First-principles data

β-Si3N4(0001) with surface densities of 6.0 nm⁻² NH2 and 6.0 nm⁻² NH, further modified by 0.7 nm⁻² of added HCl, recoil ejection of Si(NH3) from the surface, Si(NH3) given 33.18 eV along the outward surface normal as one unit, bound by 3 Si-N bonds, Si 2.70 Å beneath the top atom, 1.50 nm² cell, T = 0 K, one MD run, leaving fragment counted as the kicked atoms and any ligands that stayed on them, without those that detached by r2SCAN molecular dynamics -> normal kinetic energy of the departing fragment at 4.5 fs 30.62 eV, normal kinetic energy of the departing fragment at 9 fs 26.04 eV, normal kinetic energy of the departing fragment at 14.26 fs 21.31 eV, normal kinetic energy of the departing fragment at 19.35 fs 18.41 eV, normal kinetic energy of the departing fragment at 25.39 fs 16.39 eV, normal kinetic energy of the departing fragment at 31.32 fs 14.55 eV
reaction Rh(Me-amd)(CO)2* → Rh(CO)2* + Me-amd* on Rh(111) precovered with 5.1 C2H5 per nm², 1.57 nm² cell, Me-amd: N,N'-dimethylacetamidinate by RPBE//rev-vdW-DF2 (remark: a ligand is bound by another atom than usual; no saddle, and the path may rise further; the reactant is unbound in this method, so this means little) -> peak energy of the proposed reaction pathway with respect to the adsorbed reactant 2.04 eV
hydroxylated m-HfO2(-111) slab with 2.3 singly coordinated and 2.3 bridge-bonded OH groups per nm² of surface, Cl atom (bonded to Sn, and to Hf of the surface; Cl-Sn 2.37 Å, Cl-surface Hf 2.92 Å) of intact adsorbed SnCl4, surface coverage 0.76 nm⁻² by r2SCAN+rVV10 (remark: a bond of the surface opens) -> height z (z = 0 at the top heavy atom of the adsorbate-free surface) 1.0 Å
aqueous cleavage of the Sn-O bond of Sn(OH)3-OZn(OH)(H2O)2 (a cluster model of an oxide of In, Ga, Zn or Sn, such as IGZO or ITO) by oxalic acid, explicit solvation by 3 further H2O, 1 mol dm⁻³ etchant, mechanism in which the metal first coordinates the new ligand by LC-ωPBE-D3(BJ)/SMD//B3LYP-D4 (remark: this method missed its lab check; includes the metal's uptake of water; the metal may hold too few waters; forms with a further bridge, which can be much lower, were left out) -> ΔG(separated reactants → product complex) at 25 °C -166.6 kJ/mol
rutile TiO2 in P4_2/mnm, no. 136, substitutional Ru on the Ti site (RuTi), charge +1, spin 3/2, about D2h symmetry, nucleus: Ti with 6 O at 1.93 to 2.02 Å, 3.59 Å from the atom with the most spin, mean of 4 alike by PBEsol on HSE06 geometries (remark: hardly checked against measurements for such a metal) -> ⁴⁷Ti Fermi contact term a_iso -0.96 MHz, axial component of the ⁴⁷Ti hyperfine tensor, (A∥ − a_iso)/2 -0.20 MHz
Nb in Im-3m, no. 229, Nb interstitial at the 1/2⟨111⟩ edge dislocation, 1/2⟨111⟩(110) slip system, dislocation line along ⟨112⟩, one defect every 8.0 Å along the dislocation by DFT (PBEsol) (remark: the same calculation in r2SCAN missed its lab check in other metals; may not be converged with the cell's size) -> defect–dislocation binding energy, positive for attraction 3.36 eV
(2×2) phase of fcc-site O on Ir(111) at 1/4 ML coverage, Co atom (bonded to 5 C and Co) of intact adsorbed dicobalt hexacarbonyl tert-butylacetylene, surface coverage 0.98 nm⁻² by r2SCAN ΔSCF on r2SCAN+rVV10 geometries (remark: not checked against measurements; at best metastable, as a reacted form is lower; less sure for a transition metal in a compound) -> core-level Co 2p3/2 binding-energy shift (relative to Co bonded to 5 C and Co in gaseous CCTBA, after adding the adsorbate-free surface's work function) -1.68 eV, initial-state part of the Co 2p3/2 shift (relative to Co bonded to 5 C and Co in gaseous CCTBA, after adding the adsorbate-free surface's work function) 0.52 eV
N2H4(ads) → NH2NH(ads) + H(ads) on Mo(110) at an I precoverage of 6.2 nm⁻², 1.12 nm² surface supercell by harmonic transition-state theory on optB88-vdW//rev-vdW-DF2 (remark: the same calculation in rev-vdW-DF2 missed its lab check on clean surfaces' barriers) -> decadic logarithm of the forward rate coefficient in s⁻¹ at 200 °C 6.0, decadic logarithm of the forward rate coefficient in s⁻¹ at 300 °C 7.3, decadic logarithm of the forward rate coefficient in s⁻¹ at 400 °C 8.1, base-10 logarithm of the per-site reverse rate constant in s⁻¹ at 300 °C and unit coverages -1.5
a-In-Zn-O (cation ratio In:Zn = 5:1), O atom (bonded to 1 In and 2 Zn; 3.14 Å from the defect) at an O vacancy with one H 3.4 Å away (charge -1; as H on metal; the missing O was bonded to 3 In and 1 Zn; the metals nearest to the vacant site are In at 1.7 Å, In at 2.0 Å, In at 2.4 Å, In at 2.5 Å and Zn at 3.7 Å) by r2SCAN meta-GGA (remark: not checked against measurements; a learned potential made the glass; the structure isn't a minimum in HSE06; it may ionize in a larger cell; metals trap two of the electrons, and in HSE06 such forms are almost never as stable as charge +1; without the cell's charged background, about 0.2 eV higher per unit of positive charge; with the core hole its sign may differ) -> initial-state chemical shift of the O 1s binding energy from its mean in the defect-free film 0.06 eV, initial-state ΔBE(O 1s) vs. the same atom without the defect 0.36 eV
a-In-Zn-O (cation ratio In:Zn = 1:1), O atom (bonded to 2 In and 1 Zn; to 2 In and 2 Zn without the defect; 3.51 Å from the defect) at an O vacancy holding one H (charge +1; as H on metal; the missing O was bonded to 1 In and 3 Zn; nearest metals In at 1.8 Å, Zn at 2.1 Å, Zn at 2.3 Å, Zn at 3.1 Å and Zn at 3.3 Å) by r2SCAN meta-GGA (remark: such values missed their lab check; a learned potential made the glass; includes a lasting rearrangement of the glass) -> ¹⁷O NMR quadrupolar coupling parameter C_Q 5.26 MHz, ηQ 0.56
SiH3-SiH3 as a silicon cluster model, Si-Si bond oxidized by H2O2(aq), stepwise oxidation mechanism, 2 additional explicit waters, etchant concentration 1 mol/L by r2SCAN-D4/SMD//B3LYP-D4 (remark: this method missed its lab check) -> reactant-complex free energy at 25 °C, referenced to the free reactants 28.6 kJ/mol, free energy of the Si–O bond-forming transition state TS1 relative to the isolated reactants at 25 °C 115.3 kJ/mol, G_rel (intermediate, scissile bond intact, 25 °C, zero at separated reactants) 104.6 kJ/mol, G(TS2) − G(separated reactants) at 25 °C (TS2: Si–O formation, Si–Si and O–O cleavage) 92.3 kJ/mol, ΔG(separated reactants → product complex) at 25 °C -464.7 kJ/mol
GaN (P63mc) at a doping level of 1.2×10²¹ cm⁻³ (2.78% substitution of Ga by Zr), periodically repeated neutral dopants, lattice constants fixed at the undoped r2SCAN values, no SOC by HSE06 on r2SCAN geometries (remark: this method missed its lab check) -> increase in the optical gap ΔEg,opt (undoped host, rigid bands, equal electron density) 1.528 eV, electron effective mass from the plasma frequency (undoped host, rigid bands, same n) 0.446 m0, unscreened plasma energy of the undoped host in the rigid-band approximation at the same electron concentration 1.94 eV
Al2Sc in Fd-3m, no. 227, freestanding 1.16-nm-thick (110)-oriented thin film, 9 atomic layers thick, Al-terminated top and bottom, current in the [001] direction at 300 K by r2SCAN meta-GGA (remark: not checked against measurements) -> Sharvin conductance per unit width 5.44 G₀/nm, ballistic conductance per unit cross-sectional area 0.364 ×10¹⁵ S/m², ballistic G/A as a fraction of the bulk value 0.682, conductivity relative to bulk at the same constant relaxation time 0.429
perovskite SrZrO3 with 1 La and 1 Na both substituting for Sr per 8 formula units, most stable of the arrangements considered, mechanically free, symmetry Pm, pseudocubic a, b, c from shortest to longest by r2SCAN+rVV10 (remark: not checked against measurements; includes local shifts around the defects) -> mean polar displacement Δ_Zr along a 0.010 Å, mean Zr polar displacement along the b axis 0.000 Å, average Zr polar off-centering along c 0.025 Å
cuprite (Cu2O), H at an interstitial site (H_i), M_tot = 1 μ_B at q = 0, M_tot = 0 μ_B at q = -1, metastable state at q = 0 by r2SCAN + one-dimensional multiphonon theory with HSE06 coupling (remark: one vibration describes it poorly; the carrier changes its orbital on the way; from an extrapolated curve; such values missed their lab check badly, and real capture can be far faster) -> electron trapping cross-section at 300 K, direct multiphonon mechanism, trap charge 0 before capture 2.2e-21 cm²
gas-phase dissociation Te(NHMe)(NEtMe) → Te(NEtMe) + NHMe by ωB97M-V//ωB97X-D3(BJ) (remark: not checked against measurements) -> BDE(0 K) 1.97 eV